Simulation summary

When the recoil ejection of MoF from the surface of (110)-oriented molybdenum with 3.6 × 10¹⁴ fluorine atoms/cm² added to its bare surface (single trajectory, E$_{recoil}$ = 9.093 eV, whole-group kick of MoF (shared ligands counted) outward along the surface normal, 10 Mo-Mo + 2 F-Mo anchoring bonds, Mo depth 1.43 Å below the highest atom, 0.84 nm² cell at 0 K) is calculated with r2SCAN molecular dynamics, the magnetic moment summed over the atomic spheres of the MoF at 147.11 fs is 3.92 Bohr magnetons, the magnetic moment summed over the atomic spheres of the MoF at 194.71 fs is 3.98 Bohr magnetons and the magnetic moment summed over the atomic spheres of the MoF at 260.09 fs is 4.03 Bohr magnetons.